DD-PBE0 on HSE06 geometries predicts that the Li–Zn complex (Li_i–Zn_Si) in diamond cubic Si (space group Fd-3m, no. 227) (charge 0, spin 1/2, about C1 symmetry, nucleus: Si with 4 Si at 2.36 to 2.37 Å, 5.91 Å from the atom with the most spin) (remark: probably depends on the cell's size) has a Voronoi spin population of the atom of 0.030 electrons. PBEsol on HSE06 geometries gives a substitutional Ag impurity (Ag_C) in C (space group Fd-3m, no. 227) (charge -1, spin 1, about C3v symmetry, nucleus: Ag with 12 C at 1.89 to 2.57 Å, part of the defect and with the most spin) a Voronoi spin population of the atom of 0.395 electrons. DD-PBE0 on HSE06 geometries gives Hf on La's site next to Sr on La's site in hexagonal La2O3 (space group P-3m1) (charge +1, spin 1/2, about C1 symmetry, nucleus: Hf with 5 O at 2.01 to 2.12 Å, part of the defect, 3.1 Å from the atom with the most spin) (remark: a lower, rearranged state exists) a Voronoi spin population of the atom of -0.011 electrons. HSE06 gives P on Si's site next to Ti on Si's site in 4H-SiC (space group P63mc) (4H polytype, charge 0, spin 1/2, on the quasi-cubic site of Si and the quasi-cubic site of Si, about C1 symmetry, nucleus: Si with 4 C at 1.84 to 1.90 Å, 3.19 Å from the atom with the most spin) a Voronoi spin population of the atom of 0.010 electrons, a s-orbital spin population in the atom's PAW sphere of 0.003 electrons, a p-orbital spin population in the atom's PAW sphere of 0.003 electrons and a d-projected spin magnetization within the atom's PAW sphere of 0.001 electrons. r²SCAN on HSE06 geometries predicts that Zn on Sn's site next to Zn on Sn's site in rutile SnO2 (space group P42/mnm) (charge -3, spin 1/2, about Cs symmetry, nucleus: Sn with 6 O at 2.02 to 2.09 Å, 4.84 Å from the atom with the most spin, mean of 2 alike) has a Voronoi spin population of the atom of 0.000 electrons. HSE06 gives P on Si's site next to Ti on Si's site in β-Si3N4 (space group P63/m) (charge 0, spin 1/2, about C1 symmetry, nucleus: P with 4 N at 1.58 to 1.67 Å, part of the defect, 3.01 Å from the atom with the most spin) a Voronoi spin population of the atom of 0.010 electrons, a s-orbital spin population in the atom's PAW sphere of 0.005 electrons and a p-orbital spin population in the atom's PAW sphere of 0.006 electrons. PBEsol on HSE06 geometries predicts that Co on Ga's site in zinc-blende GaAs (space group F-43m) (charge -1, spin 3/2, about Td symmetry, nucleus: Ga with 4 As at 2.43 to 2.46 Å, 3.98 Å from the atom with the most spin, mean of 12 alike) has a Voronoi spin population of the atom of 0.015 electrons. DD-PBE0 on HSE06 geometries gives the C–C complex (C_N–C_N) in sinoite (Si2N2O) (charge 0, spin 1, about C1 symmetry, nucleus: Si with 1 O at 1.63 Å, 2 N at 1.72 to 1.73 Å and 1 C at 1.80 Å, 3.55 Å from the atom with the most spin) a Voronoi spin population of the atom of 0.018 electrons. r²SCAN on HSE06 geometries predicts that the Zr–Zr complex (Zr_Al–Zr_Al) in w-AlN (charge -1, spin 1/2, about Cs symmetry, nucleus: Zr with 5 N at 2.11 to 2.62 Å, part of the defect and with the most spin) has a Voronoi spin population of the atom of 0.348 electrons. HSE06 gives Sr on Hf's site next to interstitial Cu in monoclinic HfO2 (space group P21/c) (charge 0, spin 1/2, about C1 symmetry, nucleus: Hf with 7 O at 2.04 to 2.29 Å, 3.77 Å from the atom with the most spin) a Voronoi spin population of the atom of 0.003 electrons and a d-projected spin magnetization within the atom's PAW sphere of 0.003 electrons. r²SCAN on HSE06 geometries predicts that Tc at the Ti position (Tc_Ti) in rutile TiO2 (charge +2, spin 1/2, about C2 symmetry, nucleus: Ti with 6 O at 1.87 to 2.04 Å, 3.04 Å from the atom with the most spin, mean of 2 alike) has a Voronoi spin population of the atom of 0.011 electrons. HSE06 gives the Y–C complex (Y_Zr–C_O) in HfZrO4 (space group Pc, no. 7) (polar orthorhombic phase, Hf and Zr in alternate (001) planes, charge +2, spin 1/2, on the O site with 2 Hf and 2 Zr at a mean 2.19 Å, about C1 symmetry, nucleus: Y with 7 O at 2.11 to 2.82 Å, part of the defect, 3.3 Å from the atom with the most spin) a Voronoi spin population of the atom of -0.002 electrons and a d-projected spin magnetization within the atom's PAW sphere of -0.001 electrons. HSE06 predicts that a substitutional Y impurity (Y_Ge) in diamond-cubic Ge (space group Fd-3m, no. 227) (at the measured lattice, charge 0, spin 1/2, about C3v symmetry, nucleus: Ge with 4 Ge at 2.43 to 2.61 Å and 1 Y at 2.92 Å, 5.68 Å from the atom with the most spin, mean of 3 alike) (remark: this charge is never the stable one; probably depends on the cell's size; sensitive to the k-mesh) has a Voronoi spin population of the atom of 0.034 electrons, a s-orbital spin population in the atom's PAW sphere of 0.002 electrons, a p-orbital spin population in the atom's PAW sphere of 0.017 electrons and a d-projected spin magnetization within the atom's PAW sphere of 0.001 electrons. HSE06 predicts that S on O's site next to a vacancy of Si in α-quartz SiO2 (space group P3221) (charge -1, spin 1/2, about C1 symmetry, nucleus: Si with 4 O at 1.62 to 1.83 Å and 1 S at 2.26 Å, 2.26 Å from the atom with the most spin) (remark: this charge is never the stable one) has a Voronoi spin population of the atom of 0.013 electrons, a s-orbital spin population in the atom's PAW sphere of -0.002 electrons, a p-orbital spin population in the atom's PAW sphere of -0.001 electrons and a d-projected spin magnetization within the atom's PAW sphere of 0.002 electrons. DD-PBE0 on HSE06 geometries predicts that Sn at the Zr position (Sn_Zr) in m-ZrO2 (charge -1, spin 1/2, about C1 symmetry, nucleus: Sn with 6 O at 2.07 to 2.37 Å, part of the defect and with the most spin) (remark: this charge is never the stable one) has a Voronoi spin population of the atom of 0.390 electrons. r²SCAN on HSE06 geometries predicts that the Ti–P complex (Ti_Hf–P_Si) in hafnon (HfSiO4) (charge 0, spin 1/2, about C2v symmetry, nucleus: O with 1 Si at 1.63 Å, 1 Ti at 2.09 Å and 1 Hf at 2.21 Å, 2.09 Å from the atom with the most spin, mean of 2 alike) has a Voronoi spin population of the atom of 0.015 electrons.